First-principles data

compound, symmetry, case, functional, remark, result
face-centered cubic aluminum, -, -, r²SCAN, -, "intermediate-to-maximum principal plasma frequency ratio 1; solar absorptivity of a planar surface 11 %; T_vis (daylight, 200 nm thick film) 0.00 %; plasmonic quality factor −ε1/ε2 at 555 nm 2.17; optical reflectance for 555 nm light 89 %; polarization-dependent reflectance difference (555 nm) 0 points"
Na3NiO3, P-1, -, Boltzmann equation in r²SCAN, without scattering by spins, "maximum-to-minimum directional phonon thermal conductivity ratio at 300 K from the r²SCAN functional 1.25; lattice thermal conductivity along the least conductive direction at 300 K (r2SCAN) 2.35 W/(m·K); isotropic average of the lattice thermal conductivity tensor at 300 K (Boltzmann transport, r2SCAN meta-GGA) 2.65 W/(m·K)"
La2O2Te, I4/mmm, -, r²SCAN, without LO-TO splitting, highest Γ-point phonon frequency 416 cm^-1
Li2CuSb, "F-43m, No. 216", -, phonons at Γ and the response to a field (r²SCAN+rVV10), -, static dielectric constant used in AMSET 21.5; effective polar phonon frequency in energy units 32 meV
LaIr2Al2 (201), "P4/nmm, No. 129", -, r²SCAN, -, specific surface energy 1.65 J/m2
Mn6Co6Ga3Ge, "R3m, No. 160", -, "phonons alone in PBEsol, with the spins held in order, at 300 K", -, ρph(300 K) 48.24 μΩ·cm
ZnBeTe2, "I-42d, No. 122", temperature: 300, r²SCAN+rVV10, -, "phonon thermal conductivity κph in the direction where it is highest, from the Boltzmann equation with r2SCAN at 300 K 17.18 W/(m·K); isotropic average of the lattice thermal conductivity tensor at 300 K without isotopic disorder (phonon Boltzmann equation, r2SCAN meta-GGA) 17.75 W/(m·K); four-phonon (4ph) share of scattering among the phonons responsible for heat transport at 300 K from the Peierls–Boltzmann equation in r2SCAN 9.5 %; Λ at κ_cum/κL = 0.5 (r2SCAN phonon BTE, 300 K) 206.1 nm; lattice thermal conductivity along the a axis at 300 K from the Boltzmann transport equation with r2SCAN 17.18 W/(m·K); phonon thermal conductivity along b at 300 K from r²SCAN Boltzmann transport calculations 17.18 W/(m·K)"
MnSb2Se4, "C2/m, No. 12", -, r²SCAN+rVV10, -, magnetic moment 0.00 μB per atom
orthorhombic lanthanum rhodate, -, -, r²SCANh, -, magnetic moment 0.00 μB per atom
Dy6Fe2In, "Immm, No. 71", -, r²SCAN, -, mean atomic volume 25.7 Å³ per atom
Sc2Co3Si5, "Ibam, No. 72", -, r²SCAN, the magnetic order is undecided, magnetic moment 0.04 μB per atom
ScPdSi, "Pnma, No. 62", -, r²SCAN, -, "intermediate-to-maximum principal plasma frequency ratio 0.58; solar absorptivity of a planar surface 49 %; T_vis (daylight, 10 nm thick film) 28 %; plasmonic quality factor −ε1/ε2 at 633 nm 0.00; optical reflectance for 633 nm light 51 %; polarization-dependent reflectance difference (633 nm) 4 points"
ZnIn2Te4, I-4, -, phonons at Γ and the response to a field (r²SCAN), -, static dielectric constant used in AMSET 11.6; effective polar phonon frequency in energy units 20 meV
CuCdAlTe3, "C2221, No. 20", "temperature: 600, bands: hse06, carriers: electrons, doping: 19", perturbation theory (r²SCAN), -, electronic dielectric constant supplied to AMSET 8.3
CdZn4Se4S, Imm2, -, r²SCAN, -, "lattice thermal conductivity along the a axis at 300 K from the Boltzmann transport equation with r2SCAN 11.05 W/(m·K); phonon thermal conductivity along b at 300 K from r²SCAN Boltzmann transport calculations 8.19 W/(m·K); c-axis lattice thermal conductivity at 300 K from the Boltzmann transport equation with r2SCAN 9.35 W/(m·K); Λ at κ_cum/κL = 0.5 (r2SCAN phonon BTE, 300 K) 196.0 nm; isotropic average of the lattice thermal conductivity tensor at 300 K without isotopic disorder (phonon Boltzmann equation, r2SCAN meta-GGA) 9.84 W/(m·K); four-phonon (4ph) share of scattering among the phonons responsible for heat transport at 300 K from the Peierls–Boltzmann equation in r2SCAN 16.5 %"
CaSb2Te4, "R-3m, No. 166", -, r²SCAN, -, modulus of elasticity in shear 15 GPa; Young's modulus (Y) 37 GPa